| formula | case | method | remark | result |
|---|---|---|---|---|
| amorphous HfO2 bearing 6.7 OH groups per square nanometer | surface O atom (bonded to Hf, and to Mo of the adsorbate; 0.8 Å below the adsorbate-free surface's top heavy atom) beside intact adsorbed MoF6, at a coverage of 0.84/nm² | PBEsol ΔSCF on r²SCAN+rVV10 geometries | its lab check passed, but had no case like this; one small patch, and a learned potential made the glass; partly dissociated, with a bond stretched by over 18%; a bond of the surface opens; less sure, as electrons probably drifted into a level that the hole pulls down | O 1s core-level binding energy (CLBE, from the surface's pre-adsorption vacuum level, aligned to one measured peak) 536.15 eV; O 1s BE shift from the substrate signal 1.64 eV |
| (001)-oriented anatase TiO2 after surface hydroxylation (4.7 × 10¹⁴ terminal OH groups/cm²) | surface O atom (bonded to H and Ti, and to Ti of the adsorbate; donating an H bond to O; 0.1 Å below the adsorbate-free surface's top heavy atom) beside the adsorbed product of the step O-H* + Ti(OiPr)4 → O-Ti(OiPr)3* + iPrOH, at a coverage of 0.78/nm² | r²SCAN ΔSCF on r²SCAN+rVV10 geometries | its lab check passed, but had no case like this; the real surface's full reconstruction is left out; the product may have lower forms | O 1s core-level binding energy (CLBE, from the surface's pre-adsorption vacuum level, aligned to one measured peak) 536.81 eV; O 1s BE shift from the substrate signal 1.16 eV; initial-state term of ΔEB(O 1s) relative to the substrate line 0.08 eV; final-state term of ΔEB(O 1s) relative to the substrate peak 1.08 eV |